| crystal | theory | minimum bond length from adsorbed-species carbon to surface ruthenium [Å] | minimum bond length from adsorbed-species oxygen to surface ruthenium [Å] | d_max(C-C) within the adsorbate [Å] | C–O bond distance in the adsorbate [Å] |
|---|---|---|---|---|---|
| ring-closed C(C(CH₂)₂)CH(O)CHC(C)CHCH adsorbed on ruthenium (0001) | rev-vdW-DF2 | 1.97 | 1.99 | 1.54 | 1.41 |